According to HSE, V_As near the interface of coherently strained In0.5Ga0.5As on InP(001) (3.7 Å into In0.5Ga0.5As from interface no. 1, site having 2 Ga and 2 In atoms as bonding partners) (remark: one site in one model) has a total spin magnetic moment (q = +1) of 0.00 μ_B and a d_min(In–In) across the vacancy, q = +1 of 3.06 Å. At the r2SCAN+rVV10 level, one C atom on free-standing graphene with a Stone-Wales defect (at the transition state for passing through) (remark: bonds of the sheet break open; changing places with one of the sheet's atoms may be far easier) shows a total spin moment M_s of 0.00 μ_B. At the HSE level, a Si vacancy with N in place of C beside it near the interface of nitrided SiO2 on the polar faces of 4H-SiC (d = 3.2 Å into 4H-SiC, interface 1, 4H-SiC (0001) (Si face)/nitrided SiO2) (remark: one site in one model; a broken-symmetry spin state) shows a total spin magnetic moment (q = 0) of 1 μ_B and a largest atomic Hirshfeld spin population, on C, charge state 0 of 0.60 μ_B. At the HSE level, Zn on Al's site near the interface of amorphous Al2O3 on amorphous In3GaZn2O8 (4.8 Å into the amorphous Al2O3 from interface 2, at a site bonded to 5 O) (remark: one site in one model) shows a total spin magnetic moment (q = -1) of 0.00 μ_B, a nearest-neighbor distance of the Zn atom, to O, charge state -1 of 1.913 Å and an IAO charge of the Zn atom, charge state -1 of 1.57 e.